First-principles data

* HfZrO4 in Pc, F on O's site next to W on Hf's site, polar orthorhombic phase, Hf and Zr in alternate (001) planes, charge 0, spin 3/2, on the O site with 2 Hf and 1 Zr at a mean 2.11 Å, about C1 symmetry, nucleus: Zr with 7 O at 2.04 to 2.29 Å, 3.42 Å from the atom with the most spin: HSE06 (remark: hardly checked against measurements for such a metal; the isotropic part lacks core polarization) axial ⁹¹Zr hyperfine coupling b (A∥ = a + 2b) -0.31 MHz
* monoclinic ZrO₂, Ag dopant on a Zr site, charge -2, spin 1/2, about C1 symmetry, nucleus: Zr with 7 O at 1.99 to 2.28 Å, 3.71 Å from the atom with the most spin: DD-PBE0 on HSE06 geometries (remark: hardly checked against measurements for such a metal; the isotropic part lacks core polarization) axial ⁹¹Zr hyperfine coupling b (A∥ = a + 2b) -1.31 MHz